Simulation summary

GaAl3O6 (Cm), interstitial Cl
functional: r2SCAN, against HSE06's band edges
donor ionization energy ΔED from the conduction band edge: 2.80 eV
acceptor level position above Ev: 2.90 eV
depth of the defect's deepest level from the nearer band edge: 2.80 eV

InBr (indium(I) bromide) (No. 63), H_i center
functional: r2SCAN, against HSE06's band edges
donor ionization energy ΔED from the conduction band edge: 0.68 eV
acceptor level position above Ev: 0.81 eV
depth of the defect's deepest level from the nearer band edge: 0.68 eV
E_f(H_i⁺, EF = E_VBM): 0.94 eV